First-principles data

When Bi2TbTe6Tl3 in C2/m, monoclinic is calculated with r²SCAN+rVV10, the energy offset between the first and second valence bands is 0.75 eV.